Simulation summary

r2SCAN+rVV10 run on tetragonal Mn₂Ni in I4/mmm, #139 finished: calculated bandgap energy = 0.00 eV
DFT-HSE06 run on LuAg2GaAl8S16 in I-4m2 finished: formation energy from the elements = -1.11 eV per atom
DFT-r2SCAN run on Mn4FeCo3 in Immm finished: mass per unit volume = 7.76 g/cm3, signed distance to the hull of all other phases (positive above) = 58 meV atom⁻¹, cohesive energy = 4.14 eV per atom, electronic density of states at the Fermi level N(E_F) = 0.25 per eV per atom
DFT-r2SCAN run on tetragonal ordered Sn₀.₂₅Ge₀.₇₅ in P4̄m2, #115, dilute Pb dopant finished: enthalpy of dissolution per Pb atom = 0.43 eV, dissolution energy of lead at saturation = 0.43 eV, Pb impurity relaxation volume Ω_rel = 16.3 Å3